{"formula": "rhombohedral Mn3Fe3Co5Si5", "sg": "R3m, No. 160", "xc": "r²SCAN", "total magnetic moment per atom [μB/atom]": 0.88}
{"formula": "KBaSb", "sg": "F-43m", "case": "(110) surface, 11.5 Å film", "xc": "PBEsol", "EA [eV]": 2.20}
{"formula": "orthorhombic InSn", "sg": "Pmmn, No. 59", "case": "Zn_In, Zn doping level: 12.5%", "xc": "PBEsol", "DOS within ~0.4 eV of E_F [states/eV per atom]": 0.459}
{"formula": "TaRhCo4", "sg": "F-43m", "case": "Cu substituting for Co, 1 in 16", "xc": "r²SCAN", "lattice parameter a [Å]": 6.660, "average distance from the dopant site to its 6 nearest neighbors [Å]": 2.379, "per-atom volume change ΔV/V_0 [%]": 0.059}